| Compound | Symmetry | Theory | Remark | Energy of mixing from K4SiCN4 and Na4SiCN4 in the C2/m structure [meV/atom] |
|---|---|---|---|---|
| K3NaSiCN4 | Cm, #8 | DFT (LDA) | doubtful: it includes the strain energy of another functional's geometry | 17.08 |
| KNa3SiCN4 | Cm, #8 | DFT (r2SCAN) | doubtful: the cell and its end members may not have kept one structure | 24.58 |